First-principles data

Si(100)-(2×1):H with H–Si–Si–H dimers, surface Si atom (bonded to 3 Si, and to Si of the adsorbate; level with the adsorbate-free surface's top heavy atom) beside the adsorbed product of the step Si-H* + SiH2I2 → Si-SiH2I* + HI, coverage 0.85 per nm² by PBEsol ΔSCF on r2SCAN+rVV10 geometries (remark: its lab check passed, but had no case like this; the product may have lower forms) -> Si 2p3/2 core-level binding energy (CLBE, from the surface's pre-adsorption vacuum level, aligned to one measured peak) 104.14 eV, Si 2p3/2 binding energy shift relative to the substrate peak 0.15 eV
gaseous Ti(iBu)(OMe)3 by PBE0-D3(BJ) -> distance from the central Ti to the ligand C atom 2.091 Å, distance from the central Ti to the ligand O atom 1.782 Å, partial charge on the central Ti from IAO population analysis 1.43 e, q_Bader(Ti), central atom 2.20 e
W in Im-3m, free-standing 0.22 nm thick (110) film, 1 atomic layer, 300 K, current along [1-1-1] by PBEsol + non-self-consistent spin-orbit coupling on rescaled r2SCAN geometries (remark: not checked against measurements) -> ballistic conductance per unit width G/W 8.34 G₀/nm, area-specific ballistic conductance G_bal/A 2.90 ×10¹⁵ S/m², specific ballistic conductance (G/A) divided by its bulk value 3.33, relative conductivity σ/σ_bulk (constant-τ approximation, same τ for both) 2.59
ZrO2 in P4_2/nmc, Li-for-Zr substitution (Li_{Zr}) by r2SCAN with HSE06 band edges -> maximum stable charge state 2 e, lowest stable defect charge state -3 e
GaAs, Mo-for-Ga substitution (Mo_{Ga}), charge +1, 2 unpaired electrons, no free-carrier scattering, 1e20 defects/cm³ by PBEsol (partly with r2SCAN force constants) + T-matrix and Boltzmann transport (remark: the same calculation in r2SCAN missed its lab check on dopants that give free carriers; the defect's scattering is probably a little low; leaves out scattering by the defect's spin or reorientation; from a small supercell, whose images affect the defect strongly) -> lattice thermal conductivity κL at 300 K for a boundary mean free path of 20 nm 5.05 W/(m·K), lattice thermal conductivity κL at 300 K for a boundary mean free path of 100 nm 10.0 W/(m·K), lattice thermal conductivity κL at 300 K for a boundary mean free path of 1000 nm 17.9 W/(m·K)
an adlayer of NO on Ru(10-11), 0.93 nm² cell by rev-vdW-DF2 -> WF at 7.6 per nm² 6.38 eV, mean atoms-in-molecules (Bader) net charge per adsorbate at 7.6 per square nanometre -0.46 e, WF at 8.6 per nm² 6.45 eV, mean atoms-in-molecules (Bader) net charge per adsorbate at 8.6 per square nanometre -0.49 e, WF at 9.7 per nm² 6.35 eV, mean atoms-in-molecules (Bader) net charge per adsorbate at 9.7 per square nanometre -0.41 e
the reaction AlH(N(CH3)2)2* → Al(N(CH3)2)2* + H* on Al/Rh-terminated RhAl(110) by r2SCAN+rVV10//rev-vdW-DF2 (remark: this method puts whole depositions too far uphill) -> reaction energy at infinite separation of the adsorbed species 0.12 eV
amorphous In-Ga-Zn oxide (In:Ga:Zn = 1:4:1), O atom (bonded to 1 In and 2 Ga; 2.99 Å from the defect) at interstitial H (charge -1; as H on metal; nearest metals Ga at 1.6 Å, Ga at 2.9 Å, Ga at 3.1 Å, In at 3.2 Å and In at 3.2 Å) by HSE06 on r2SCAN geometries (remark: such values missed their lab check; a learned potential made the glass; usually not the lowest form at this charge; includes a lasting rearrangement of the glass) -> ¹⁷O quadrupolar coupling constant C_Q 6.91 MHz